Simulation summary

With rev-vdW-DF2, we obtain for Pb3NbPO8 (R3m) (keeping the Pb3VPO8 lattice) a mean nearest-neighbor separation of 1.867 angstrom and a mean bond length between the Nb site and its 4 nearest neighbours of 1.831 angstrom.

Calculations on an atomically thin sheet of In4Te2SeS (uniaxial strain εxx = -1.5%, x ∥ shortest lattice vector) with PBE yield an in-plane lateral strain of 0.373 %.